First-principles data

With B3LYP-D4/C-PCM, we obtain for the second transition state in the aqueous cleavage of the Ge-N bond of GeF3-NH2 (a cluster model of the oxidised surface of a nitride of Ge) by HF with H3O⁺ (3 further explicit waters, etchant at 1 mol/L, its parts already together, associative path; at this point: H transfer) a length of the Ge–N bond to the leaving group of 1.862 Å and a magnitude of the imaginary vibrational frequency of 592 1/cm. With B3LYP-D4/C-PCM, we obtain for the fourth transition state in the aqueous cleavage of the Ge-N bond of GeF3-NH2 (a cluster model of the oxidised surface of a nitride of Ge) by HCl (3 further explicit waters, etchant at 1 mol/L, its parts already together, associative path; at this point: Ge-N breaks and 3 H transfers) a length of the Ge–N bond to the leaving group of 2.846 Å and a magnitude of the imaginary vibrational frequency of 167 1/cm.